Simulation summary

* adsorbate-free W(110), surface W atom (bonded to 10 W, and to S of the adsorbate; 0.1 Å above the adsorbate-free surface's top heavy atom; one of 2 alike) beside the adsorbed product of the step EtSH → SEt* + H* (EtSH dissociates at a bond to H), surface coverage 0.88 nm⁻²: RPBE ΔSCF on r²SCAN+rVV10 geometries (remark: its lab check passed, but had no case like this; the product may have lower forms) E_B(W 4f7/2) (E_F = 0, calibrated to one experimental line) 31.18 eV, E_B(W 4f7/2) − E_B(substrate W 4f7/2) -0.21 eV